Mg4La2RhAg [#38], neutral native Ag interstitial (Ag_{i}), 32-atom cell, from the pure elements
functional: DFT (PBEsol)
remark: doubtful: a label or description may not fit the structure that was computed
formation energy E_f: 0.5 eV